Formula & Symmetry & Case & Method & Result \\
\hline
A15 V$_3$Ga & - & (100) face, top layer half a layer of V, then V$_2$Ga & r2SCAN & surface energy 2.31 J/m2 \\
monoclinic GaNbO$_4$ & C2/m & $\mathrm{N_{O}}$ defect, 4i site, fractional coordinates 0.36, 0, 0.3, growth regime where this defect forms most readily & r2SCAN with HSE06 band edges & formation energy with Fermi level in mid gap 2.36 eV \\
2H-MoS$_2$ & - & $\mathrm{Au_{i}}$ defect & DD-RSH-CAM & transition level above valence band (+1/0) 1.25 eV; transition level below conduction band (+1/0) 0.22 eV; transition level above valence band (0/-1) 1.30 eV; transition level below conduction band (0/-1) 0.17 eV \\
Cu$_{0.375}$Ag$_{0.625}$GaSe$_2$ & I$\bar{4}$2d & random-alloy phase & r2SCAN & mixing energy 8.7 meV/atom; interaction parameter 0.148 eV per shared site; density 5.59 g/cm³; volume above Vegard's law -0.1 % \\